rock-salt CeO: calculated and measured properties

### Lattice constant a
| source | value | notes |
|---|---|---|
| GGA-PBEsol | 4.914 Å | calculated |
| r²SCAN | 4.968 Å | calculated |
| lab | 5.089 Å | rock salt, phase prepared at high pressure |

### Density
| source | value | notes |
|---|---|---|
| r²SCAN | 8.24 g/cm³ | calculated |
| r2SCAN+U | 7.99 g/cm³ | calculated |
| r2SCAN+rVV10 | 8.36 g/cm³ | calculated |
| GGA-PBE | 8.36 g/cm³ | calculated |
| GGA-PBEsol | 8.74 g/cm³ | calculated |
| lab | 7.9 g/cm³ | - |